Simulation summary

Within G0W0 from PBE, zircon-type LuVO4 [I41/amd] (on the r2SCAN structure) is found to have a theoretical smallest direct gap of 4.90 eV. Experiment gives it a band gap of 3.8 eV (single crystal).

Within r2SCAN, the 197Au Mössbauer spectrum of TaNi2Au [I-4m2] is found to have a quadrupole splitting ΔEQ of Au of -0.93 mm/s, an EFG tensor eigenvalue Vzz for Au of -8.74 ×10²¹ V/m² and a ηQ(Au) of 0.00.

Within r2SCAN with HSE06 band edges, an Y atom occupying a Sr lattice site (Y(Sr)) in rock-salt SrO [Fm3̄m, #225] (remark: further charges may be stable) is found to have a (+1/0) donor level above the valence band of 4.77 eV.

NbAuB [Cmcm, #63] was studied in r2SCAN, where its magnitude of CQ(Au) equals 39.7 MHz, its highest-frequency Au NQR line equals 20.4 MHz, its EFG tensor eigenvalue Vzz for B equals 0.50 ×10²¹ V/m², its ηQ(B) equals 0.43, its magnitude of CQ(B) equals 0.487 MHz and its highest-frequency B NQR line equals 0.251 MHz.

KV(SO₄)₂ [C2/m, #12] (at 300 K) was studied in r2SCAN+U, where its lattice thermal conductivity equals 2.0 W/m·K, its lattice thermal conductivity κl in the absence of isotopic disorder equals 2.0 W/m·K, its lattice thermal conductivity κL for 100 nm grains equals 1.8 W/m·K, its lattice heat diffusivity equals 1.0 mm²/s and its anharmonic phonon linewidth as a percentage of phonon frequency (weighted by heat capacity) equals 3.3.

Within r2SCAN, the Mössbauer signal from 197Au nuclei in Pd₅AuBi [P4/mmm, #123] is found to have a quadrupole splitting ΔEQ of Au of 0.04 mm/s, an EFG tensor eigenvalue Vzz for Au of 0.39 ×10²¹ V/m² and a ηQ(Au) of 0.00.

Ti4Co2Ni3 [C2/m] was studied in r2SCAN with spin–orbit coupling, where its MAE/V equals 0.093 MJ/m³ and its MAE equals 0.023 meV per magnetic atom.

K3MnO4 [I-42m] was studied in r2SCAN with spin–orbit coupling, where its MAE/V equals 0.0007 MJ/m³ and its MAE equals 0.0006 meV per magnetic atom.

Within HSE06 with spin–orbit coupling, CB electrons in GeSiS₃ [P2₁/c, #14] is found to have a thermopower at 300 K for a doping level of 1e+21 cm⁻³ of -19 μV K⁻¹.

orthorhombic In₂Mo₃O₁₂ was studied in r2SCAN, where its hole Fröhlich coupling constant equals 7.91.

The Mössbauer signal from 193Ir nuclei in LaNiIrGe₂ [I4̄m2, #119] was studied in r2SCAN, where its quadrupole splitting ΔEQ of Ir equals -2.11 mm/s, its EFG tensor eigenvalue Vzz for Ir equals -13.7 ×10²¹ V/m² and its ηQ(Ir) equals 0.00.

Within HSE06, a (001)-oriented surface of FeI₂ [C2/m, #12] (I termination above Fe, from the bulk band edges) is found to have a CBM depth below vacuum of 3.6 eV.

KSbB₂O₆ [Cc, #9] (at 300 K) was studied in r2SCAN, where its lattice thermal conductivity along the a axis within a single 100 nm grain equals 1.9 W/m·K, its phonon thermal conductivity in the b direction inside one 100 nm grain equals 1.9 W/m·K and its c-axis lattice thermal conductivity of a single 100 nm grain equals 3.1 W/m·K.

Within r2SCAN+rVV10 shifted to the HSE06 gap, C₁₄H₁₇N₃O₄S [P1̄, #2] is found to have a constringence of 4.6.

A vanadium atom occupying a Ca lattice site in CaF₂ [Fm3̄m, #225] was studied in r2SCAN with HSE06 band edges, where its (+3/+2) triple donor level above the valence band equals 1.53 eV, its (+3/+2) triple donor level below the conduction band equals 7.92 eV, its (+2/+1) double donor level above the valence band equals 2.42 eV, its (+2/+1) double donor level below the conduction band equals 7.03 eV, its (+1/0) donor level above the valence band equals 5.64 eV and its (+1/0) donor level below the conduction band equals 3.80 eV.

CrNi₅Pd₂ [I4/mmm, #139] was studied in r2SCAN with spin–orbit coupling, where its Cr orbital moment for magnetization along the c axis equals 0.011 Bohr magnetons, its Pd orbital moment for magnetization along the c axis equals 0.017 Bohr magnetons, its local orbital moment on Cr for spin quantisation along the a axis equals 0.013 Bohr magnetons and its local orbital moment on Pd for spin quantisation along the a axis equals 0.016 Bohr magnetons.